Computed values

Calculations on Y$_2$FeC$_2$(0 0 1) surface (space group C2/m, #12) (11.3-Å-thick slab) with r²SCAN yield an electronic DOS in a window of about ±0.2 eV centered on the Fermi energy of 0.492 states/eV per atom and a maximum local spin moment of 1.531 Bohr magnetons.
With GGA-PBEsol, we obtain for Sb substituting for Te in KAuTe2 (space group P4/mbm) (1 in 16) a net μ$_{spin}$ per cell of 0.997 Bohr magnetons and a maximum local spin moment of 0.189 Bohr magnetons.
With HSE, we obtain for the neutral point defect $\mathrm{Ga_{C}}$ in Ti$_2$GaC (space group R$\bar{3}$m, #166) (28-atom cell, μ$_i$ = μ$_i$(pure element)) (remark: doubtful: it includes the strain energy of another functional's geometry) a defect formation enthalpy ΔH$_f$ of 5.07 eV.
Calculations on the point defect $\mathrm{Ti_{Nb}}$ in NbRh (space group P4/mmm, #123) (1 out of 16) with GGA-PBEsol yield an electronic DOS in a window of about ±0.4 eV centered on the Fermi energy of 0.862 states/eV per atom.
With HSE, we obtain for Y$_3$ScAg$_2$(1 0 1) surface (space group P4/mmm, #123) (13.6-Å-thick slab) a work function of 3.41 eV.
Calculations on the neutral point defect $\mathrm{v_{Bi}}$ in Mg$_2$AlBiO$_6$ (space group R3, #146) (40-atom simulation cell) with r²SCAN yield a net μ$_{spin}$ per cell of 5 Bohr magnetons and a maximum local spin moment of 0.705 Bohr magnetons.
Calculations on the point defect $\mathrm{Re_{Mg}}$ in Mg$_2$PN$_3$ (space group Cmc2$_1$, #36) (1 out of 16) with N12 yield a calculated E$_{LUMO}$ − E$_{HOMO}$ of 0.341 eV.
With HSE, we obtain for the (11-20) surface of Ag2PdSn (space group P-6m2) (4.5 Å film) (remark: doubtful: it includes the strain energy of another functional's geometry) a specific surface energy of 0.64 J m⁻².
Calculations on RaIrPtSe$_4$O$_2$ (space group C2, #5) with r²SCAN yield a D$_{calc}$ of 7.724 g/cm³, an average nearest-neighbor distance of 2.266 angstrom, a unit cell dimension a of 5.700 angstrom, a b-axis lattice constant of 10.81 angstrom, a lattice constant c of 6.815 angstrom and a β (conventional cell) of 100.3 degrees.
Calculations on the neutral point defect $\mathrm{v_{Al}}$ (site 4 of 6) in NiAgCu$_2$Al$_6$ (space group Cm, #8) (30-atom simulation cell) with r²SCAN yield an electronic DOS in a window of about ±0.4 eV centered on the Fermi energy of 0.216 states/eV per atom.
With r2SCAN+D3(BJ)-ATM+SOC, we obtain for RbMgRhCl$_6$ (space group P312, #149) (remark: doubtful: it includes the strain energy of another functional's geometry) a heat of formation of -1.66 eV/atom.
Calculations on the point defect $\mathrm{Co_{Pt}}$ in Ca$_3$Pt$_2$Ga$_4$ (space group C2/m, #12) (1 out of 6) with MACE-MPA-0 (machine-learned potential) yield a substitution energy E$_{sub}$ of 1.82 eV.
Calculations on CuAl$_2$AsSe$_2$ (space group F222, #22) with HSE yield a calculated band gap of 1.84 eV.
Calculations on VO$_2$(1 0 0) surface (space group I4/m, #87) (15.0-Å-thick slab) with SOGGA yield an electronic DOS in a window of about ±0.2 eV centered on the Fermi energy of 0.444 states/eV per atom, a spin polarization near E$_F$ of 99.39 % and a maximum local spin moment of 1.240 Bohr magnetons.
With r²SCAN, we obtain for the neutral point defect $\mathrm{v_{Fe}}$ (next to 2 Mn and 6 Si) in MnFeSi (space group P3m1, #156) (36-atom simulation cell) (remark: not the ground state; doubtful) a net μ$_{spin}$ per cell of 10 Bohr magnetons and a maximum local spin moment of 2.942 Bohr magnetons.
Calculations on SrMg$_2$As$_2$(10$\bar{1}$1) surface (space group P$\bar{3}$m1, #164) (13.5-Å-thick slab) with GGA-PBEsol yield a specific surface energy of 0.56 J m⁻².
With WC, we obtain for LaPd$_4$Sn$_2$(1 0 0) surface (space group P4$_2$/mnm, #136) (12.0-Å-thick slab) a work function of 2.96 eV.
With GGA-PBEsol, we obtain for BaSrPtZn (space group R3m) a second-order elastic constant C$_{33}$ of 23.89 GPa, a second-order elastic constant C$_{44}$ of 5.02 GPa, a ν (Hill average) of 0.331, a polycrystalline longitudinal sound velocity of 2.421 km s⁻¹, a transverse elastic wave velocity in the polycrystal of 1.217 km s⁻¹ and a Θ$_D$ (elastic) of 125.8 K.
Calculations on the neutral point defect $\mathrm{Pd_{Bi}}$ in Bi$_2$Pd (space group Pa$\bar{3}$, #205) (24-atom simulation cell) with GGA-PBEsol yield an electronic DOS in a window of about ±0.4 eV centered on the Fermi energy of 0.506 states/eV per atom.
With HSE, we obtain for the point defect $\mathrm{In_{Hg}}$ in ordered Hg$_{0.5}$Zn$_{0.5}$S (space group P$\bar{4}$m2, #115) (1 out of 8) (remark: doubtful: it includes the strain energy of another functional's geometry) a substitution energy E$_{sub}$ of 0.18 eV.
With GGA-PBEsol, we obtain for NbPt$_3$Al$_2$(1 0 1) surface (space group P4/mmm, #123) (8.2-Å-thick slab) a work function of 4.56 eV.
Calculations on BaSrSeTe(11$\bar{2}$0) surface (space group R3m, #160) (9.3-Å-thick slab) with HSE yield an electron affinity χ of 1.95 eV.
With r²SCAN, we obtain for Ba$_2$HgAsBi (space group Cmc2$_1$, #36) an average volume per atom of 36.1 Å³ per atom.
Calculations on MgCdAgInS$_4$ (space group Cm, #8) with rVV10 (remark: doubtful: it includes the strain energy of another functional's geometry) yield a heat of formation of -0.82 eV/atom.
Calculations on the neutral point defect $\mathrm{W_{Mo}}$ in Zr$_2$WMoC$_4$ (space group P2/m, #10) (32-atom simulation cell) with HISS yield an electronic DOS in a window of about ±0.4 eV centered on the Fermi energy of 0.223 states/eV per atom.
With HISS, we obtain for a neutral F interstitial in SnZnGe2O6 (space group R3) (40-atom cell) an electronic DOS in a window of about ±0.4 eV centered on the Fermi energy of 0.036 states/eV per atom.
Calculations on the (010) surface of SrSnS2 (space group Cm) (5.9 Å film) with GGA-PBEsol yield a calculated smallest valence-to-conduction band gap at the same k-point of 1.398 eV.
With B1WC, we obtain for As substituting for N in ZnAlNO (space group Pca21) (1 in 8) a calculated width of the largest electronic gap close to E$_F$ of 2.534 eV and a calculated E$_{LUMO}$ − E$_{HOMO}$ of 2.534 eV.
With HSE06+D3, we obtain for a sheet of YSiTe3 (space group P-31m) (1 layer) an average nearest-neighbor distance of 2.589 angstrom, a distance between the outermost atomic planes of 3.869 angstrom and a unit cell dimension a of 7.243 angstrom.
With GGA-PBEsol, we obtain for the (001) surface of Ir2Co5 (space group C2/m) (16.8 Å film) a specific surface energy of 3.10 J m⁻².
With r²SCAN, we obtain for Pt substituting for In in PdIn (space group Pm-3m) (1 in 16) (remark: doubtful) a substitution energy E$_{sub}$ of 0.54 eV.
With vdW-DF3-opt2, we obtain for a (100) film of Na4InBr5 (about 14 Å thick ({310} on the underlying cubic axes)) a VBM depth below vacuum of 4.31 eV.